At the optB88-vdW//r²SCAN+rVV10 level, the reaction O-H* + Mo(cht)(CO)3 → O-Mo(CO)3(cht·H)* (Mo(cht)(CO)3 = tricarbonyl(cycloheptatriene)molybdenum) on amorphous HfO2 with 6.7 OH/nm² (1.19 nm² cell) (remark: not checked against measurements; one patch of a glass that a learned potential made) shows a reaction energy from the separated reactants to the adsorbed products, with the surface annealed of -0.67 eV.